{"compound": "AgRuLa₂C", "space_group": "#123", "method": "SevenNet-0 (machine-learned potential)", "polycrystalline shear modulus in the Voigt-Reuss-Hill approximation [GPa]": 16.60, "Young's modulus (Voigt–Reuss–Hill average) [GPa]": 46.64, "elastic stiffness c11 [GPa]": 110.3, "elastic stiffness c12 [GPa]": 51.77, "elastic stiffness c13 [GPa]": 55.06, "elastic stiffness c33 [GPa]": 233.6}
{"compound": "AlGa₂InAs₄", "space_group": "#111", "method": "PET-MAD-S 1.6 (machine-learned potential)", "lattice thermal conductivity at 300 K, averaged over x, y and z [W m⁻¹ K⁻¹]": 21.80, "κL (⊥ c, 300 K) [W m⁻¹ K⁻¹]": 21.57, "κL,c(300 K) [W m⁻¹ K⁻¹]": 22.26, "κl,avg (300 K, no isotope scattering) [W m⁻¹ K⁻¹]": 22.01}